r2SCAN meta-GGA gives Mo₂SiO₅ in R3̄c a ΔE_f of -2.28 eV atom⁻¹. r2SCAN meta-GGA predicts that Cu₂Mo₂O₅ in P1̄ has a ρ of 6.38 g/cm3, an energy above the lowest-energy combination of other phases of 86 meV/atom, a cohesion energy of 5.25 eV atom⁻¹ and a density of states at the Fermi level of 0.28 per eV per atom.